DFT results

- Mg3GaN (magnesium gallium nitride) (No. 221): r2SCAN Poisson's ratio (Hill) 0.210, isotropic aggregate V_P 6.902 km s⁻¹, shear sound speed (polycrystalline) 4.180 km s⁻¹, Θ_D (elastic) 553.0 K